First-principles data

Calculations on a (100) film of ZrO2 (about 8 Å thick, with S for the outermost O) with PBE0@PBE yield a computed band gap of 3.2 eV.